Calculated properties

crystal	system	functional	remark	result
α-quartz SiO2	defect pair of the silicon vacancy and a carbon substitutional on silicon (V_Si–C_Si), charge 0, C1 symmetry, local vibrational mode: the highest of 5, in a phonon gap	PBEsol at r2SCAN's lattice	its lab check passed, but had no case like this; may depend on the cell's size and k-points	harmonic wavenumber 1004 1/cm
clean Si(111)-2×2 with adatoms	gain peak (mostly the Si-H stretch of SiH bonded to four Si) in the infrared difference spectrum (after less before, reacting groups only, field normal to the surface, 20 cm-1 line width) of the step SiH4(g) → SiH3* + H* (at an adatom and the nearest rest atom (bare Si and bare Si)), 1.5 nm² cell	r2SCAN+rVV10	the product may have lower forms	harmonic wavenumber 2119 1/cm
hydroxylated monoclinic HfO2(-111), with 2.3 terminal OH and 2.3 bridging OH per nm²	band of the antisymmetric C-H stretch of CH3 bonded to Si (6 modes per cell) at the reacting site after the step O-H* + SiMe3(NMe2) → O-SiMe3* + HNMe2, 1.3 nm² cell	rev-vdW-DF2	such values missed their lab check in r2SCAN+rVV10; the product may have lower forms	intensity-weighted band center in the harmonic approximation 3007 1/cm
β-Si3N4(0001) with NH2 and NH coverages of 6.0 and 6.0 nm⁻²	band of the symmetric N-H stretch of weakly hydrogen-bonded NH2 bonded to Si (one mode per cell) at the reacting site after the step N-H* + SiMe3Cl → N-SiMe2Cl* + CH4, cell area 1.5 nm²	r2SCAN+rVV10	such values missed their lab check in r2SCAN+rVV10; the product may have lower forms	harmonic wavenumber 3491 1/cm; vibrational wavenumber in the harmonic approximation with hydrogen exchanged for deuterium 2523 1/cm
α-Al2O3	defect pair of a hydrogen interstitial and a carbon substitutional on oxygen (H_i–C_O), charge +3, C1 symmetry, local vibrational mode: the 2nd highest of 4, a bend or wag of H across its bond to C	RPBE at r2SCAN's lattice	-	harmonic wavenumber 1612 1/cm
gaseous AsHBr2⁺	doublet, cation of: dibromoarsine	ωB97X-D3(BJ)	-	vibrational wavenumber in the harmonic approximation (mode 1 out of 6, lowest first) 107 1/cm; vibrational wavenumber in the harmonic approximation (mode 2 out of 6, lowest first) 335 1/cm; vibrational wavenumber in the harmonic approximation (mode 3 out of 6, lowest first) 384 1/cm; vibrational wavenumber in the harmonic approximation (mode 4 out of 6, lowest first) 562 1/cm; vibrational wavenumber in the harmonic approximation (mode 5 out of 6, lowest first) 724 1/cm; vibrational wavenumber in the harmonic approximation (mode 6 out of 6, lowest first) 2258 1/cm